[r2SCAN on r2SCAN+rVV10 geometries] monoclinic HfO2(-111) hydroxylated to 2.3 bridged and 2.3 terminal OH groups/nm², surface Hf atom (bonded to 7 O, and to N of the adsorbate; 1.8 Å below the adsorbate-free surface's top heavy atom) beside intact adsorbed NH, adsorption density 0.76 nm⁻²: ground-state Bader charge of Hf = 2.64 e, Bader charge on core-ionised Hf, counting the hole's positive charge = 2.76 e